LaTmO3 (Pnma), Zr on Tm's site | r2SCAN with HSE06 band edges (remark: 4f levels left out) | (−2/−3) CTL above the VBM 5.69 eV | (−2/−3) CTL below the CBM 0.76 eV
1:2 ordered perovskite barium calcium niobate, (10-10)-oriented surface, terminated by a half-occupied layer of BaCaO, with 2 O beneath, from the bulk band edges | r²SCAN | electron affinity χ 0.96 eV
orthorhombic lanthanum scandate, point defect H_i, under the most favorable growth conditions for the defect | r2SCAN with HSE06 band edges | energy of defect formation with the Fermi level at the gap centre 1.35 eV
Li2U3O7(PO4)2 (I4_1/amd, no. 141), (103)-oriented surface, O-terminated, with Li, UO3 (out of U2O5), O, P, O, UO2 (out of U2O5), O, OP and UO4 beneath | r²SCAN | energy of occupied surface states above the valence band maximum 0.58 eV | unoccupied surface-state depth (Ec − Ess) 1.17 eV | average surface stress (fxx + fyy)/2 (positive in tension) 0.3 N/m
silicon, (V_Si + H_i) complex | HSE (remark: the host may rearrange around v_Si(-2)) | Eb (positive = bound) for n-type limit, EF = Ec 1.85 eV
boron nitride (F-43m, no. 216), (C_N + S_N) complex | PBE0 | (+1/0) CTL above the VBM 0.93 eV
Sr5Nb4O15 (P-3c1, no. 165), (10-10)-oriented surface, O-terminated, with Sr2NbO2 beneath, from the bulk band edges | HSE | E_vac − E_VBM 6.93 eV
3C-silicon carbide (F-43m, no. 216), (C_Si + V_Si) complex | HSE (remark: C_Si–v_Si can rearrange into a lower defect; v_Si can rearrange into a lower defect) | Eb (positive = bound) for C_Si^0 + V_Si^0 → (C_Si-V_Si)^0 0.46 eV | Eb (positive = bound) for C_Si^0 + V_Si^-1 → (C_Si-V_Si)^-1 0.34 eV